Si on C's site near the interface of SiO2 on 4H-SiC(11-20), 0.5 Å into the 4H-SiC from interface 1, at a site bonded to 4 Si, Fermi level at the VBM of 4H-SiC, against Si and graphite by HSE06 (remark: one site in one model; includes a wider rearrangement of the stack; involves a charge that breaks a bond of the interface's own; not checked against measurements) => formation energy of the defect with charge q = +1 2.89 eV, formation energy of the defect with charge q = -1 6.74 eV, formation energy of the defect with charge q = -2 9.57 eV
Ir(acac)(CO)$_{2}$ adsorbed on the (211) surface of Ir precovered by Si at 2.2 per nm², 1.82 nm² cell, acac: acetylacetonate by optB88-vdW//rev-vdW-DF2 (remark: the same calculation in rev-vdW-DF2 missed its lab check on clean surfaces) => E$_{ad}$ (negative = bound) -3.31 eV
the reaction Ru(dmbd)* → Ru(CH3C(CH)C(CH2)CH3)* + H* on Ru/Si-terminated CsCl-type RuSi(110) precovered with 14.4 Si per nm², 0.97 nm² cell, dmbd: 2,3-dimethylbutadiene by r2SCAN+rVV10//rev-vdW-DF2 (remark: the same calculation in rev-vdW-DF2 missed its lab check on clean surfaces' barriers; the barrier may be too high, as the path starts above the reactants' lowest state; the surface itself rearranges; the layer rearranges into a higher form than its reference, and a lower one may exist; the barrier may be too low, as DFT didn't follow the whole path) => activation energy from the adsorbed reactant 1.92 eV
hydroxylated rutile SnO2(110), with 4.7 terminal OH and 4.7 bridging OH per nm², reaction O-H* + Si2Cl6 → O-Si(SiCl3)Cl2* + HCl (first ligand exchange; SiCl3 = trichlorosilyl), 1.29 nm² cell by HSE06-D3(BJ)//r2SCAN+rVV10 (remark: not checked against measurements; sensitive to the slab's thickness) => adsorption energy before reaction (negative if bound) -0.64 eV, energy of reaction between isolated reactants and isolated products -0.73 eV, reaction energy at the most stable site found, from separated reactants to separated products -0.83 eV, reaction energy ΔE, separated reactants → adsorbed products (before desorption) -0.90 eV, product desorption energy 0.17 eV
HfZrO$_{4}$ in Pc, Vac$_{\mathrm{O}}$-C$_{\mathrm{O}}$ pair, polar orthorhombic phase, Hf and Zr in alternate (001) planes, charge +2, at a 3-fold site of O, C1 symmetry, local vibrational mode: the only one, an asymmetric Zr-C-Hf stretch by PBEsol at r2SCAN's lattice (remark: its lab check passed, but had no case like this; may lie within the host's longitudinal optical band) => harmonic wavenumber ν̃ 826 1/cm
amorphous In-Ga oxide (In:Ga = 1:2), O atom (bonded to 4 In; 3.52 Å from the defect) at an O vacancy (charge +2; the missing O was bonded to 1 In and 2 Ga; nearest metals Ga at 2.1 Å, Ga at 2.4 Å, Ga at 2.8 Å, In at 3.2 Å and Ga at 3.4 Å) by r2SCAN (remark: such values missed their lab check; a learned potential made the glass; includes a lasting rearrangement of the glass) => C_Q(¹⁷O) 2.40 MHz, EFG asymmetry parameter η 0.79
GeSe with an amorphous structure, reaction Ge-Se + H2 → Ge-H + H-Se of one molecule with one Ge-Se bond, at one 2.53 Å bond picked for a low transition state, with the attacked Ge bonded to 2 Se and 1 Ge, and the leaving Se to 2 Ge at an angle of 99° to the bond, with the molecule beside it, before it reacts by r2SCAN+rVV10 (remark: a learned potential made the glass) => distance of the departing selenium atom from the attacked germanium atom 2.54 Å, separation between the Ge under attack and the incoming molecule's attacking H 5.47 Å, H(attacking)–H(transferred) distance 0.75 Å, distance of the transferred hydrogen atom from the leaving selenium atom 3.70 Å
interface between SiO$_{2}$ and Si(001) in model 3, Si dangling bond (backed by three Si, a model of the Pb1 centre) near the interface, 1.0 Å into the Si from interface 1, total charge -1, reaction: Si-H → bare Si + H in a nearby bond by HISS (remark: one path at one site in one model; the bonds that change differ from those named; the same calculation in HSE06 missed its lab check) => reverse reaction barrier 0.27 eV
wurtzite GaN in P6$_{3}$mc, S$_{\mathrm{N}}$-B$_{\mathrm{Ga}}$ pair, charge +1, Cs symmetry, local vibrational mode: the 7th highest of 8, mostly of atoms other than the defect's B, in a phonon gap by r2SCAN (remark: its lab check passed, but had no case like this) => harmonic vibrational frequency shift on substituting ¹⁰B for the defect's ¹¹B 0.5 1/cm, Δω$_{harm}$ (³²S → ³⁴S, one S at 2.09 Å from the defect B atom) -8.0 1/cm
Ge on Al's site near the interface of amorphous Al2O3 on amorphous InGa3Zn2O8, 0.1 Å into the amorphous InGa3Zn2O8 from interface 1, at a site bonded to 5 O, Fermi level at the VBM of amorphous InGa3Zn2O8, against Ge and fcc Al by HSE06 (remark: one site in one model; a hybrid's energy for a metal is a doubtful reference; not checked against measurements) => formation energy of the defect with charge q = +1 0.90 eV
[Zr(C$_{3}$H$_{6}$NO$_{3}$)(OH)$_{3}$(H$_{2}$O)] (solvent: water), distorted octahedral, singlet, ligand bound by 1 amine N and 1 carboxyl O, protonated at alcohol O; ligand, in any protonation state: L-serinate by ωB97M-V/SMD//B3LYP-D4 with no outer waters => q$_{IAO}$(Zr) 1.70 e, intrinsic atomic orbital charge on the L-serinate ligand -0.41 e, average IAO charge per hydroxide ligand -0.46 e, sum of IAO atomic charges over the coordinated water molecule 0.09 e, IAO partial charge of the most positively charged hydrogen atom 0.428 e
the aqueous oxidation of the Si-H bond of SiH2(SiH3)-H (a cluster model of silicon) by peracetic acid, 3 further explicit waters, etchant at 1 mol/L, one-step oxidation by ωB97M-V/C-PCM//B3LYP-D4 (remark: this method missed its lab check; the change with temperature is unreliable) => log10 of the reaction rate per bond in 1/s from the Eyring equation at 80 °C with 1 M etchant -11.1
splitting of surface-bound N$_{2}$H$_{4}$ into 2 surface-bound NH$_{2}$ fragments on molybdenum(321) with a pre-existing iodine coverage of 6.3 atoms per nm², simulation cell of 1.11 nm² in the surface plane by harmonic transition-state theory on r2SCAN+rVV10//rev-vdW-DF2 (remark: the same calculation in rev-vdW-DF2 missed its lab check on clean surfaces' barriers; the barrier may be too high, as the path starts above the reactants' lowest state) => decadic logarithm of the forward rate coefficient in s⁻¹ at 200 °C 5.6, decadic logarithm of the forward rate coefficient in s⁻¹ at 300 °C 7.0, decadic logarithm of the forward rate coefficient in s⁻¹ at 400 °C 7.9, log10 of the reverse rate coefficient in s⁻¹ per surface site at 300 °C, for unit coverages of the reacting species -19.9
atomic Cl adsorbed on Si-terminated Mo3Si(110) precovered with 11.8 O per nm², 1.35 nm² cell by rev-vdW-DF2 (remark: this method missed its lab check on clean surfaces; the surface itself rearranges; the layer has a lower arrangement that the search missed) => E$_{ad}$ (negative = bound) -3.43 eV
antimonselite (Sb$_{2}$Se$_{3}$), Mo$_{\mathrm{i}}$ by DD-RSH-CAM (remark: a lower state may be missing; less sure for a partly filled d or f shell; this method missed its lab check) => (3+/2-) transition level above the valence band 1.04 eV, (3+/2-) transition level below the conduction band 0.33 eV
cleavage of the Hf–O bond by H$_{3}$PO$_{4}$ in water for the Hf(OH)$_{3}$-OHf(OH)$_{3}$ cluster model of HfO$_{2}$, 1 supplementary explicit water, [etchant] 1 mol/L, the new group coordinating to the metal as the first step by ωB97M-V/C-PCM//B3LYP-D4 (remark: this method missed its lab check; includes the metal's uptake of water; the metal may hold too few waters; forms with a further bridge, which can be much lower, were left out) => reactant-complex free energy at 25 °C, referenced to the free reactants -52.5 kJ/mol, Gibbs free energy at 25 °C of intermediate Int1 (after the metal binds a new ligand other than water, before bond cleavage) referenced to the infinitely separated reactants -114.3 kJ/mol, ΔG(separated reactants → TS2) at 25 °C (H transfer) -79.2 kJ/mol, free energy of intermediate 2, with the bond unbroken and a new non-aqua ligand on the metal centre, relative to the isolated reactants at 25 °C -108.8 kJ/mol, ΔG‡ for Hf-O bond formation via TS3 measured from the separated reactants at 25 °C -88.7 kJ/mol, G$_{rel}$ of intermediate 3 (bond intact, new non-H2O ligand on metal, zero at separated reactants, 25 °C) -120.9 kJ/mol